Calculations on an O atom (bonded to 2 In and 1 Ga; 2.26 Å from the defect) at interstitial H (charge +1; as a hydroxyl; nearest metals Ga at 2.5 Å, In at 2.7 Å, In at 2.8 Å, Ga at 3.1 Å and In at 3.1 Å) in am-InGaZnO4 with r²SCAN (remark: such values missed their lab check; a learned potential made the glass) yield a ¹⁷O NMR quadrupolar coupling parameter C_Q of 4.69 MHz and a quadrupolar asymmetry parameter ηQ of 0.30.